DFT results

Task: estimate the DFT (r2SCAN) result for the point defect Ti_Ir^0 in Ti3Ir (space group No. 71) (36-atom cell, Ti-rich growth conditions).
Answer: formation enthalpy 0.36 eV

Task: estimate the DFT (LDA) result for the point defect In_Ga^0 in InGaAl2N4 (space group No. 38) (32-atom cell, μi = μi(pure element)) (remark: doubtful: it includes the strain energy of another functional's geometry).
Answer: formation enthalpy 1.03 eV

Task: estimate the DFT (r2SCAN) result for the point defect C_i^0 in Mg8ScPt6 (space group No. 148) (30-atom cell, μi = μi(pure element)).
Answer: formation enthalpy 2.49 eV

Q: What does PBEsol+D3(BJ) give for the point defect Se_i^0 in Cd2Zn4S5Se (space group No. 8) (36-atom cell, μi = μi(pure element)) (remark: doubtful: it includes the strain energy of another functional's geometry)?
A: The formation enthalpy is 1.59 eV.

Q: What does SevenNet-0 (machine-learned potential) give for the point defect Mn_Pd^0 (site 1 of 5) in WMnPd14 (space group No. 123) (32-atom cell, μi = μi(pure element))?
A: The formation enthalpy is -0.99 eV.

Q: What does hybrid DFT (HSE06) give for a neutral N interstitial in Ba2ScP2 (space group C2/c) (30-atom cell, from the pure elements) (remark: doubtful: it includes the strain energy of another functional's geometry)?
A: The formation enthalpy is -0.99 eV.

Task: estimate the LAK result for the point defect V_Al^0 (next to 6 Al and 6 Zr) in HfZr3Al2C2 (space group No. 156) (32-atom cell, μi = μi(pure element)) (remark: doubtful: it includes the strain energy of another functional's geometry).
Answer: formation enthalpy 2.68 eV

Q: What does hybrid DFT (HSE06) give for a neutral O vacancy (next to 2 Sn and 2 Zn) in Sn2ZnO3 (space group Pmmn) (24-atom cell, from the pure elements) (remark: doubtful: it includes the strain energy of another functional's geometry)?
A: The formation enthalpy is 3.67 eV.

Task: estimate the OFR2 result for a neutral B interstitial in Ag5Al3 (space group P-4m2) (32-atom cell, Ag-rich) (remark: doubtful: it includes the strain energy of another functional's geometry).
Answer: formation enthalpy 2.40 eV

Q: What does MACE-MPA-0 (machine-learned potential) give for a neutral H interstitial in HfSnO4 (space group P-421m) (24-atom cell, from the pure elements)?
A: The formation enthalpy is 0.00 eV.

Task: estimate the DFT-PBEsol result for the point defect V_Y^0 (site 2 of 2) in Y8Si5As (space group No. 82) (28-atom cell, μi = μi(pure element)).
Answer: formation enthalpy 3.10 eV

Q: What does PET-OMat-S+D3(BJ) (machine-learned potential) give for the point defect V_Te^0 (3-fold site) in a sheet of Te2Se (48-atom cell, Se-rich growth conditions)?
A: The formation enthalpy is 0.85 eV.

Q: What does optPBE-vdW give for the point defect Hf_i^0 in HfZrSn2S8 (space group No. 12) (24-atom cell, μi = μi(pure element)) (remark: doubtful: a label or description may not fit the structure that was computed)?
A: The formation enthalpy is -4.08 eV.

Q: What does PET-OMAD-S+D3(BJ) (machine-learned potential) give for a neutral Zn vacancy (site 1 of 5) in HgZn5Se6 (space group P1) (24-atom cell, from the pure elements)?
A: The formation enthalpy is 2.96 eV.

Q: What does hybrid DFT (HSE06) give for the point defect Ga_Sc^0 in Sc2In2GaN5 (space group No. 71) (30-atom cell, μi = μi(pure element)) (remark: doubtful: it includes the strain energy of another functional's geometry)?
A: The formation enthalpy is 4.11 eV.

Task: estimate the vdW-DF2 result for the point defect V_C^0 (next to 6 Ti) in Hf2Ti3Al2C3 (space group No. 166) (40-atom cell, μi = μi(pure element)) (remark: doubtful: it includes the strain energy of another functional's geometry).
Answer: formation enthalpy 3.04 eV

Task: estimate the hybrid DFT (HSE06) result for a neutral Ni vacancy in AgNiPtO4 (space group Imma) (28-atom cell, from the pure elements) (remark: doubtful: it includes the strain energy of another functional's geometry).
Answer: formation enthalpy 5.73 eV

Q: What does PET-OMat-S (machine-learned potential) give for a neutral B-on-C antisite in LaCoBC (space group P4/nmm) (32-atom cell, from the pure elements)?
A: The formation enthalpy is -0.25 eV.

Task: estimate the hybrid DFT (HSE06) result for a neutral O vacancy (next to 2 Hf and 1 Ti) in HfTi2SiO8 (space group P2/m) (48-atom cell, from the pure elements) (remark: doubtful: it includes the strain energy of another functional's geometry).
Answer: formation enthalpy 6.14 eV

Q: What does PET-OMat-S (machine-learned potential) give for a neutral In-on-Ag antisite (site 2 of 5) in Ag14InSn (space group P4/mmm) (32-atom cell, from the pure elements)?
A: The formation enthalpy is -0.21 eV.

Task: estimate the TM result for the point defect V_P^0 in MnPdP (space group No. 129) (24-atom cell, μi = μi(pure element)) (remark: doubtful: it includes the strain energy of another functional's geometry).
Answer: formation enthalpy 3.15 eV

Task: estimate the DFT (r2SCAN) result for the point defect V_Mn^0 in TiMn2Sb (space group No. 225) (32-atom cell, μi = μi(pure element)) (remark: doubtful).
Answer: formation enthalpy 0.04 eV

Q: What does rVV10 give for the point defect Vac_Se^0 (site 1 of 4) in VMo2NbSe8 (space group No. 187) (36-atom cell, μi = μi(pure element))?
A: The formation enthalpy is 2.85 eV.

Q: What does PET-OMat-S (machine-learned potential) give for the point defect V_Rh^0 (next to 7 Al and 1 Ti) in TiRh6Al5 (space group No. 65) (36-atom cell, μi = μi(pure element))?
A: The formation enthalpy is 2.10 eV.

Task: estimate the SevenNet-0 (machine-learned potential) result for the point defect V_Te^0 (next to 1 Cd, 2 Pb and 3 Sn) in PbCdSn2Te4 (space group No. 10) (32-atom cell, μi = μi(pure element)).
Answer: formation enthalpy 1.06 eV

Q: What does SG4 give for a neutral Si vacancy in Hf4SiN2 (space group Cmcm) (42-atom cell, from the pure elements) (remark: doubtful: it includes the strain energy of another functional's geometry)?
A: The formation enthalpy is 2.47 eV.

Q: What does hybrid DFT (HSE06) give for the point defect V_Sb^0 in Ga6P5Sb (space group No. 156) (48-atom cell, μi = μi(pure element)) (remark: doubtful: it includes the strain energy of another functional's geometry)?
A: The formation enthalpy is 1.66 eV.

Task: estimate the DFT-PBEsol result for the point defect V_As^0 (site 1 of 3) in In5GaAs3Sb3 (space group No. 8) (36-atom cell, μi = μi(pure element)) (remark: doubtful).
Answer: formation enthalpy 1.87 eV

Task: estimate the OFR2 result for the point defect V_In^0 in InAl3P3As (space group No. 8) (48-atom cell, μi = μi(pure element)) (remark: doubtful: it includes the strain energy of another functional's geometry).
Answer: formation enthalpy 4.40 eV

Q: What does AM05 give for a neutral Ni vacancy (site 4 of 4) in Hf2Ni9Al (space group P4/mmm) (48-atom cell, from the pure elements) (remark: doubtful: it includes the strain energy of another functional's geometry)?
A: The formation enthalpy is 1.92 eV.

Task: estimate the rev-vdW-DF2 result for the point defect V_Sn^0 in WSnS4 (space group No. 164) (48-atom cell, μi = μi(pure element)) (remark: doubtful: it includes the strain energy of another functional's geometry).
Answer: formation enthalpy 2.86 eV

Task: estimate the r2SCAN+D3(BJ)-ATM result for a neutral V vacancy (15-fold site) in V3C (space group Pmmn) (32-atom cell, C-rich) (remark: doubtful: it includes the strain energy of another functional's geometry).
Answer: formation enthalpy 3.29 eV